Calculated properties

Task: estimate the harmonic transition-state theory on rev-vdW-DF2 result for the surface reaction AlH(CH3)2I* → AlH(CH3)2* + I* over θ-CuAl2(101) (Al/Cu termination) (remark: this method missed its lab check on barriers; the barrier may be far too high, as the path may not begin at the reactant's lowest pose).
Answer: log10 of the reverse rate coefficient in s⁻¹ per surface site at 300 °C, for unit coverages of the reacting species 9.1

Q: What does DFT-PBEsol give for the band of the bend of OH bonded to Hf and La (mixed with the bend of OH bonded to three La; one mode per cell) at the reacting site after the step O-HfCl3* + H2O → O-HfCl2(OH)* + HCl (earlier: HfCl4 binds at O-H and loses Cl as HCl) on hydroxylated (0001) surface of hexagonal La2O3 with 10.0 OH groups per square nanometer (1.2 nm² cell) (remark: not checked against measurements; one of several forms of this termination; the product may have lower forms; less sure, as it couples to atoms that were held)?
A: The per-cell infrared absorption intensity for light polarized normal to the surface is 10 km/mol.

Task: estimate the rev-vdW-DF2 result for CH3CH2I* on dmbd-precovered Ru(0001) (1.3 dmbd/nm²) (1.59 nm² cell, dmbd: 2,3-dimethylbutadiene).
Answer: net atoms-in-molecules (AIM) charge of the adsorbate 0.06 e, ΔWF on adsorption -0.38 eV and highest adsorbate normal-mode frequency (harmonic approximation) 3031 1/cm

Task: estimate the TASK result for O interstitial near the m-ZrO2(001)/a-SiO2 interface (2.4 Å into the monoclinic ZrO2 from interface 1, bonded to 1 O at charge +2, bonded to 1 Si + 1 Zr at charge -2) (remark: one site in one model; shallow levels aren't counted; includes a wider rearrangement of the stack; the defect moves or rebonds away from this site; its depth differs with its charge).
Answer: lowest-energy charge state with the Fermi level at the valence-band maximum of monoclinic ZrO2 2 e and stable charge state at EF = E_CBM of monoclinic ZrO2 -2 e

Task: estimate the harmonic transition-state theory on rev-vdW-DF2 result for the reaction RuF5* + AlCl3* → AlCl3F* + RuF4* on Al/Ru-terminated RuAl(110) (remark: this method missed its lab check on barriers; the path may rise further; only an estimate, as no saddle converged; further bonds break past the saddle).
Answer: lg(kf/s⁻¹) at 200 °C, site-normalised, unit coverages 11.7, lg(kf/s⁻¹) at 300 °C, site-normalised, unit coverages 11.9, lg(kf/s⁻¹) at 400 °C, site-normalised, unit coverages 12.0 and log10 of the reverse rate coefficient in s⁻¹ per surface site at 300 °C, for unit coverages of the reacting species 1.3

Task: estimate the r2SCAN+rVV10//rev-vdW-DF2 result for HCOOH(ads) → CHOH(ads) + O(ads) on Ir(111) at a PF3 precoverage of 2.9 nm⁻² (1.03 nm² cell) (remark: the same calculation in rev-vdW-DF2 missed its lab check on clean surfaces' barriers).
Answer: transition-state energy relative to the adsorbed reactant 0.99 eV, activation energy of the reverse reaction from the separately adsorbed products 0.80 eV and change in transition-state energy from the clean surface, with both energies relative to the gas 0.05 eV

Q: What does r2SCAN on HSE06 geometries give for the complex formed by a vacant O site and Zn-site Ag in ZnO (charge +2, spin 1/2, about Cs symmetry, nucleus: O with 3 Zn at 1.94 to 2.00 Å and 1 Ag at 2.04 Å, 2.04 Å from the atom with the most spin, mean of 2 alike)?
A: The ¹⁷O CQ is -2.03 MHz and the Voronoi spin population of the atom is 0.130 electrons.

Q: What does PBE0-D3(BJ)/SMD//B3LYP-D4 with no outer waters give for the aqueous half-reaction [GeCl3(OH)2]⁻ + 2 H⁺ + 2 e⁻ ⇌ [GeCl3]⁻ + 2 H2O (remark: the same calculation in ωB97M-V/SMD missed its lab check; the method's mean absolute error on like measurements is 0.38 V)?
A: The E⁰ vs. standard hydrogen electrode is 0.15 V.

Q: What does DFT-HSE06 give for a Si dangling bond (backed by one Ge, one O and one Si) with added O near the interface of HfO2/SiO2 on Si0.5Ge0.5(001) strained to Si (0.6 Å into the Si0.5Ge0.5 from interface 1, the upper (001) face of Si0.5Ge0.5 against SiO2) (remark: one site in one model; the site was built around H, so may be tight; a lower structure may be missing; the passivant also bonds to other atoms; not checked against measurements)?
A: The ΔE(passivation) with O2 molecules as the source or sink of atoms, for εF at midgap in Si0.5Ge0.5 (negative values exothermic) is -4.97 eV and the passivation reaction energy (negative if exothermic) from H2O, releasing H2 (Fermi level at mid-gap of Si0.5Ge0.5) is -2.35 eV.

Task: estimate the r2SCAN + T-matrix result for W on C's site in C (space group Fd-3m) (charge +2, W relaxed off the site) (remark: not checked against measurements).
Answer: lowest resonant phonon-scattering frequency, sharp or broad, from the scattering phase shifts 5.3 THz

Task: estimate the HSE06 on r2SCAN geometries result for an O atom (bonded to 4 In; to 3 In without the defect; 3.92 Å from the defect) at interstitial H (charge -1; as a hydroxyl; nearest metals In at 2.5 Å, In at 2.6 Å, In at 2.6 Å, In at 2.7 Å and In at 3.0 Å) in In2O3 with an amorphous structure (remark: such values missed their lab check; a learned potential made the glass; it may ionize in a larger cell; metals trap two of the electrons, and in HSE06 such forms are almost never as stable as charge +1; includes a lasting rearrangement of the glass).
Answer: oxygen-17 quadrupolar coupling C_Q 2.92 MHz

Q: What does DFT-r2SCAN give for an Al vacancy near the interface of pseudomorphic Al0.5Ga0.5N on GaN(0001) (1.6 Å into the Al0.5Ga0.5N from interface 1, the Ga face, (0001), of GaN against Al0.5Ga0.5N, at a site bonded to 4 N) (remark: one site in one model; the same calculation in HSE06 missed its lab check)?
A: The defect transition level (0/-1) above EV of GaN is 0.90 eV, the defect transition level (-1/-2) above EV of GaN is 1.31 eV and the defect transition level (-2/-3) above EV of GaN is 1.64 eV.

Task: estimate the DFT-HSE06 result for an N dangling-bond site backed by two Si with H added, close to the Si3N4/polar-Al0.25Ga0.75N interfaces (2.6 Å into the amorphous Si3N4 from interface 2, the N face, (000-1), of Al0.25Ga0.75N against Si3N4) (remark: one site in one model; a lower structure may be missing; not checked against measurements).
Answer: Eb vs. free H atom (EF = Ev + Eg/2 in Al0.25Ga0.75N, > 0 if bound) 3.90 eV and energy gain on capture of a neutral H atom from vacuum (Fermi level at the Al0.25Ga0.75N conduction-band minimum, positive if exothermic) 2.64 eV

Task: estimate the r2SCAN + T-matrix result for interstitial Ta in zincblende BP (space group F-43m, no. 216) (charge +1) (remark: not checked against measurements).
Answer: lowest resonant phonon-scattering frequency, sharp or broad, from the scattering phase shifts 3.5 THz

Q: What does HSE06 ΔSCF give for a Si atom (bonded to 4 N at 1.68 to 1.96 Å; 2.4 Å from the defect's centre; 4.9 Å into the amorphous Si3N4 from the interface at the Ga face (0001) of GaN) at an N vacancy (charge +3; 3.7 Å into the amorphous Si3N4 from the interface at the Ga face (0001) of GaN) in a stack of slab of GaN with Si3N4-covered polar faces (remark: atoms' shifts narrowly missed their lab check; one small model of the interface; includes a wider rearrangement of the stack; a bond of the stack has broken; a lower structure may be missing; the frozen core made Si's shifts 12% too large in test molecules)?
A: The silicon 2p binding energy minus its average over the interior of the amorphous Si3N4 lacking the defect is 1.15 eV.

Q: What does HSE06 on r2SCAN geometries give for an O atom (bonded to 3 In and 1 Ga at 1.91 to 2.47 Å) in indium gallium oxide (amorphous, 2 In per 1 Ga) (defect-free, quenched sample 6) (remark: such values missed their lab check; a learned potential made the glass)?
A: The oxygen-17 quadrupolar coupling C_Q is 2.14 MHz.